Simulation summary

Task: estimate the SevenNet-0 (machine-learned potential) result for Ca₃FeNb₂O₉ in No. 164 (under 6 GPa pressure).
Answer: volume per atom 12 Å^3/atom

Q: What does SevenNet-l3i5 (machine-learned potential) give for ScRhSnAl₄ in No. 123 ((100) biaxial strain, ε = +1%)?
A: The volume per atom is 18 Å^3/atom.